DFT results

- Lu-doped tetragonal (P42/nmc) Hf0.5Zr0.5O2 with Lu on 12.5% of cation sites and compensating vacancies on 3.12% of O sites, relaxed lattice parameters and positions (zero stress), one Hf14Zr14Lu4O62 SQS, no configurational averaging: DFT-HSE06 (remark: not checked against measurements) ⟨ε_∞⟩ 4.48
- monoclinic (P21/c) HfO2 with Sc on 9.38% of the cation sites and P on 9.38% of the cation sites, stress-free, one quasi-random Hf26Sc3P3O64 cell: r²SCAN+rVV10 (remark: not checked against measurements) ⟨ε_∞⟩ 4.41
- polar o-ZrO2 co-doped with cation-site Al (6.25%) and anion-site F (3.12%), relaxed lattice parameters and positions (zero stress), one Zr30Al2O62F2 SQS, no configurational averaging: r²SCAN+rVV10 (remark: not checked against measurements) ⟨ε_∞⟩ 4.88
- tetragonal (P42/nmc) Hf0.5Zr0.5O2 with Al on 6.25% of the cation sites, Si on 3.12% of the cation sites and compensating vacancies on 1.56% of the O sites, stress-free, one quasi-random Zr15Hf14Al2SiO63 cell: DFT-PBEsol (remark: not checked against measurements; the tetragonal cell is distorted, and is tetragonal only on average) ⟨ε_∞⟩ 5.13
- lanthanum-doped tetragonal HfO2 (P42/nmc), 6.25% of cation sites, with O vacancies on 1.56% (compensating) plus 3.12% (uncompensated) of O sites, relaxed lattice parameters and positions (zero stress), one Hf30La2O61 SQS, no configurational averaging: DFT (LDA) (remark: not checked against measurements; the tetragonal cell is distorted, and is tetragonal only on average) ⟨ε_∞⟩ 5.59
- polar orthorhombic (Pca21) Hf0.5Zr0.5O2 with Ce on 6.25% of the cation sites, relaxed lattice parameters and positions (zero stress), one Hf15Zr15Ce2O64 SQS, no configurational averaging: DFT-r2SCAN (remark: not checked against measurements) ⟨ε_∞⟩ 5.01
- (Y, Ta) co-doped monoclinic Hf0.5Zr0.5O2 (P21/c) with 3.12% Y and 3.12% Ta on the cation sites, relaxed lattice parameters and positions (zero stress), one Hf15Zr15YTaO64 SQS, no configurational averaging: DFT-PBEsol (remark: not checked against measurements) ⟨ε_∞⟩ 5.14
- m-phase Hf0.5Zr0.5O2 (P21/c) with a tin content of 6.25% of all cations, relaxed lattice parameters and positions (zero stress), one Hf15Zr15Sn2O64 SQS, no configurational averaging: DFT-r2SCAN (remark: not checked against measurements) ⟨ε_∞⟩ 4.68
- polar orthorhombic (Pca21) ZrO2 with Ce on 12.5% of the cation sites, relaxed lattice parameters and positions (zero stress), one Zr28Ce4O64 SQS, no configurational averaging: DFT-r2SCAN (remark: not checked against measurements) ⟨ε_∞⟩ 5.29
- polar orthorhombic (Pca21) Hf0.5Zr0.5O2 with Sc on 12.5% of the cation sites and Nb on 12.5% of the cation sites, stress-free, one quasi-random Hf12Zr12Sc4Nb4O64 cell: DFT-HSE06 (remark: not checked against measurements) ⟨ε_∞⟩ 4.68
- P42/nmc ZrO2 containing 1.56% uncompensated V_O per O site, no external stress, supercell composition Zr32O63: DFT-r2SCAN (remark: not checked against measurements) ⟨ε_∞⟩ 5.27
- HfO2 in the polar orthorhombic Pca2_1 structure with Y replacing 12.5% and Si replacing 6.25% of the cations, charge-balanced by vacancies on 3.12% of the O sites, relaxed lattice parameters and positions (zero stress), one Hf26Y4Si2O62 SQS, no configurational averaging: DFT-PBEsol (remark: not checked against measurements; the polar phase is strongly distorted) ⟨ε_∞⟩ 4.84